| Crystal | Space group | Theory | Result |
|---|---|---|---|
| SrBi | P63/mmc, no. 194 | r2SCAN+rVV10 | bare conduction-electron plasma energy Ep 4.36 eV; lowest of the three principal unscreened plasma energies 1.22 eV; lowest-energy plasmon 3.31 eV; interband transition threshold 1.90 eV; extent of the optically clear region above the plasmon energy 0.00 eV; solar-weighted absorptance of an optically thick sample 57 % |
| ScTi2Pt9 | P4/mmm, no. 123 | r2SCAN | bare conduction-electron plasma energy Ep 3.11 eV; lowest of the three principal unscreened plasma energies 2.97 eV; lowest-energy plasmon 11.50 eV; solar-weighted absorptance of an optically thick sample 40 %; light transmittance τv of a 10 nm layer 9 %; hyperbolic spectral bandwidth Δ(ħω) 0.00 eV |
| Mg2IrZn | Cmcm | r2SCAN | bare conduction-electron plasma energy Ep 4.37 eV; lowest of the three principal unscreened plasma energies 3.14 eV; lowest-energy plasmon 13.31 eV; solar-weighted absorptance of an optically thick sample 44 %; light transmittance τv of a 10 nm layer 26 %; hyperbolic spectral bandwidth Δ(ħω) 0.00 eV |
| BaIn8 | I4/mmm, no. 139 | r2SCAN | bare conduction-electron plasma energy Ep 5.17 eV; lowest of the three principal unscreened plasma energies 4.61 eV; lowest-energy plasmon 10.63 eV; plasmonic quality factor −ε1/ε2 at 633 nm 1.0; solar-weighted absorptance of an optically thick sample 21 %; light transmittance τv of a 10 nm layer 13 % |